DFT results

Formula	Case	Theory	Result
reactant complex of the gas-phase protolysis Hf(N(CH3)2)3Cp + N2H4 → Hf(N(CH3)2)2(NH2NH)Cp + HN(CH3)2	calculated as a singlet	ωB97X-D3(BJ)	r(Hf–N) of the scissile bond 2.09 Å; Mayer bond order (MBO) of the Hf–N bond cleaved during the reaction 0.93; r(H–N) of the scissile bond 1.02 Å; Mayer bond order (MBO) of the H–N bond cleaved during the reaction 0.98; Hf–N distance (bond formed in the reaction) 2.52 Å; Mayer bond order of the new Hf–N bond made by the reaction 0.36
gas-phase ligand metathesis Hf(N(CH₃)₂)4 + Si₂H₆ → HfH(N(CH₃)₂)3 + CH₃N(CH₃)SiH₂SiH₃	-	ωB97X-D3(BJ)	Hf–N interatomic distance for the bond that reacts in the first reactant 2.05 Å; Hf-N Mayer BO (reacting bond, reactant 1) 1.04; q(Hf) (Hirshfeld, reactant 1) 0.70 e; bond distance d(Si–H) (reactant 2, reacting bond) 1.49 Å; Si–H Mayer bond order in the second reactant (reacting bond) 0.95; Hirshfeld stockholder charge on the Si atom where the second reactant reacts 0.2 e
second transition state in the aqueous cleavage of the Hf-N bond of HfF3-NHHf(OH)3 (a cluster model of the oxidised surface of a nitride of Hf) by HF with H3O⁺	3 further explicit waters, etchant at 1 mol/L, its parts already together, a path on which the metal first binds the new group; at this point: Hf-N breaks	B3LYP-D4/C-PCM	r(Hf–N_leaving) 3.165 Å; unsigned wavenumber of the imaginary mode 86 cm^-1
reactant complex of the gas-phase reaction Hf(N(CH3)2)3Cp + HOSiH2OSiH2OH → Hf(OSiH2OSiH2OH)(N(CH3)2)2Cp + HN(CH3)2	singlet; path: direct proton transfer from the second OH; second reactant: a molecular model of a pair of neighbouring silanols; surface modeled: silica	ωB97X-D3(BJ)	r(Hf–N) of the scissile bond 2.06 Å; Mayer bond order (MBO) of the Hf–N bond cleaved during the reaction 1.06; H-O distance (shorter bond that the reaction breaks) 0.96 Å; H-O Mayer bond order (shorter bond that the reaction breaks) 0.94; H-O distance (longer bond that the reaction breaks) 0.97 Å; H-O Mayer bond order (longer bond that the reaction breaks) 0.89